rigid-ion Morse (force field) gives GeSi3O8 [P2/m] (+1% uniaxial deformation along [100]) an energy relative to the unstrained cell of 0.947 meV/atom and a uniaxial stress, positive in tension of 3.510 GPa.
PBEsol gives Al6PAs2Sb3 [P3m1] (+1.5% biaxial strain in the (0001) plane) a strain normal to the (0001) plane of -0.806 %.
PBE+D3(BJ) predicts that WSSe [P3m1] (+2.4% biaxial strain in the (0001) plane) has a volume of 19 Å³/atom.
PBE gives Li2TaNbO6 [R-3] an energy of formation of -2.7 eV/atom.